Calculated properties

Ga3PAsSb in P3m1, (11-20) surface, 6.1 Å film / PBE / CBM depth below vacuum 4.75 eV
monoclinic BiLiCl4 in C2/m, two-dimensional (2D) nanosheet, 3 monolayers / HSE06@PBE / CBM depth below vacuum 4.33 eV
trigonal AlInCu2O4 in P-3m1, (10-10) surface plane, 8.1 Å thick / r²SCAN+rVV10 / CBM depth below vacuum 4.20 eV
ilmenite-type KSbO3, (11-20) surface plane, 8.2 Å thick / PBEsol / CBM depth below vacuum 3.88 eV
monoclinic WMoS4 in C2/m, two-dimensional (2D) nanosheet, 2 monolayers / PBE+D3(BJ) / CBM depth below vacuum 4.09 eV
monoclinic Ge2BiSbTe5 in Cm, (010) surface plane, 9.1 Å thick / r²SCAN / CBM depth below vacuum 4.50 eV
cubic TiS2 in Fd-3m, (001) surface plane, 4.9 Å thick / PBE / CBM depth below vacuum 5.28 eV
Sr2FeH6 in Fm-3m, (111) surface, 17.2 Å film / TPSS (remark: doubtful) / CBM depth below vacuum 0.86 eV
rhombohedral Al2CS in R3m, (11-20) surface plane, 6.9 Å thick / LDA / CBM depth below vacuum 3.85 eV
monoclinic BiSb3Te6 in Pm, two-dimensional (2D) nanosheet, 2 monolayers / PBE+D3(BJ) / CBM depth below vacuum 4.33 eV
CdCl2-type CoCl2, two-dimensional (2D) nanosheet, 1-layer slab / MS2 / CBM depth below vacuum 5.15 eV
orthorhombic ZnCaF4 in Cmmm, (010) surface plane, 10.6 Å thick / PBEsol / CBM depth below vacuum 3.27 eV
monoclinic TiHfO4 in C2/m, (100) surface plane, 15.4 Å thick / PBE / CBM depth below vacuum 3.83 eV
Li2GeWO6 in R-3, (11-20) surface, 7.6 Å film / revPBE / CBM depth below vacuum 5.16 eV
Hg2AsI in R3m, (11-20) surface, 4.4 Å film / PBE / CBM depth below vacuum 3.37 eV
InBNP in R3m, (11-20) surface, 8.5 Å film / PBE / CBM depth below vacuum 4.61 eV
monoclinic AlGa3P3As in Cm, (010) surface plane, 9.8 Å thick / HSE06@PBE / CBM depth below vacuum 4.10 eV
rhombohedral Ga2In3P2As3 in R3m, (11-20) surface plane, 8.4 Å thick / PBE+D3(BJ) / CBM depth below vacuum 3.80 eV
trigonal Te in P3121, (0001) surface plane, 11.9 Å thick / LDA / CBM depth below vacuum 5.12 eV; vs observed: Te (P3121): electron affinity = 4.6 eV
CsI, (110) thin film, t ≈ 11 Å, outermost Cs atoms replaced with K / PBE / CBM depth below vacuum 2.11 eV
2H-SiC in P63mc, (10-10) surface, 5.4 Å film, hydrogen-capped / PBE+rVV10L / CBM depth below vacuum 1.68 eV
tetragonal AlGa4As5 in I-4, (100) surface plane, 13.5 Å thick / PBEsol / CBM depth below vacuum 4.11 eV
B1 PbSe, (001) surface plane, 12.2 Å thick / PW91 / CBM depth below vacuum 3.54 eV; vs observed: PbSe (Fm-3m): electron affinity = 4.2 eV
orthorhombic ZnHg2Te3 in Imm2, (100) surface plane, 9.1 Å thick / PBE / CBM depth below vacuum 4.23 eV
orthorhombic HfGeO4 in Cmmm, (100) surface plane, 9.8 Å thick / PBE / CBM depth below vacuum 7.15 eV
B2AlN3 in I-4m2, (100) surface, 6.8 Å film / PBE / CBM depth below vacuum 3.94 eV
InBi2SbTe6, neutral antisite Sb on the Te sublattice (Sb(Te)) (next to 1 Bi and 2 In) in a sheet, 20 atoms per supercell / PBE0@PBE (remark: doubtful) / CBM depth below vacuum 4.88 eV
zincblende GaN in F-43m, (110) surface plane, 6.3 Å thick / PBE0@PBE / CBM depth below vacuum 3.37 eV; vs observed: GaN (P63mc): electron affinity = 4.11 eV (n-type)
Ga3Al2AsSb4 in Cm, (010) surface, 4.3 Å film / PBEsol / CBM depth below vacuum 3.80 eV
AlN, two-dimensional (2D) nanosheet / WC / CBM depth below vacuum 1.70 eV
orthorhombic SnGeO4 in Cmmm, (010) surface plane, 6.6 Å thick / PBEsol / CBM depth below vacuum 6.38 eV
orthorhombic CoSbO4 in Imma, (110) surface plane, 6.3 Å thick / vdW-DF / CBM depth below vacuum 5.55 eV